When C on O's site in bixbyite In2O3 in Ia-3 is calculated with DD-RSH-CAM, the C–O nearest-neighbour bond length for charge +4 is 1.28 Å, the off-center distance of the C dopant, charge state +4 is 2.06 Å, the C–O nearest-neighbour bond length for charge +2 is 1.31 Å, the off-center distance of the C dopant, charge state +2 is 0.98 Å, the C–In nearest-neighbour bond length for charge -1 is 2.14 Å and the off-center distance of the C dopant, charge state -1 is 0.14 Å.